Mg2Ni3Si [R-3m], averaged over orientations, single crystal with fully diffuse surfaces | r²SCAN + a Boltzmann size-effect model (remark: not checked against measurements; its bulk resistivity comes from a calculation that missed its lab check) | film resistivity ρ at t = 5 nm, T = 295 K: 41.8 μΩ·cm | film resistivity ρ at t = 10 nm, T = 295 K: 30.3 μΩ·cm | film resistivity ρ at t = 20 nm, T = 295 K: 24.0 μΩ·cm | film resistivity ρ at t = 50 nm, T = 295 K: 20.0 μΩ·cm